Q: What does revPBE0 give for YSc2Al3N6 in P-3m1?
A: The calculated maximum bandgap in the neighbourhood of the Fermi energy is 1.772 eV and the calculated E_LUMO − E_HOMO is 1.772 eV.

Task: estimate the DFT-HSE06 result for a (010) slab of Cd3Zn2SeTe4 in Imm2 (8.8 Å film).
Answer: calculated lowest direct bandgap 2.065 eV

Task: estimate the r²SCAN+rVV10 result for the Fe_Co defect in CaCo2In9 in P6/mmm (1 in 6).
Answer: electronic DOS in a window of about ±0.4 eV centered on the Fermi energy 0.313 states/eV per atom

Q: What does DFT-r2SCAN give for NaLi3C4N4 in Pm (remark: doubtful: the cell isn't fully relaxed)?
A: The CBM effective mass is 1.55 mₑ.

Q: What does vdW-DF2 give for the V_Cu^0 defect in Ba4Mg2RhCu in P-6m2 (32-atom cell)?
A: The electronic DOS in a window of about ±0.4 eV centered on the Fermi energy is 0.917 states/eV per atom.

Q: What does DFT-r2SCAN give for a (100) slab of TiNb3C2N2 in I4/mmm (4.4 Å film) (remark: doubtful)?
A: The vacuum work function is 3.02 eV.

Q: What does MVS give for CuClI in P-1?
A: The calculated band gap is 0.00 eV.

Q: What does DFT-r2SCAN give for the (101) surface of PtNi5 in P4/mmm (12.5 Å film)?
A: The avg. NN distance rNN is 2.429 Å, the geometric slab thickness excluding atomic radii is 11.32 Å and the min. internuclear distance is 2.379 Å.